{"compound": "orthorhombic CsCuThSe3", "space_group": "Cmcm", "method": "r2SCAN+rVV10", "cell volume per atom [Å³ per atom]": 30.1}